DFT results

Crystal, Space group, Functional, Density of states within about 0.4 eV of the Fermi energy [states/eV per atom]
tetragonal Au8 Sn1, No. 139, r²SCAN+SOC, 0.319
trigonal Al1 Cu1 Mg3 Pd1 Y3, No. 143, PBEsol+U, 0.752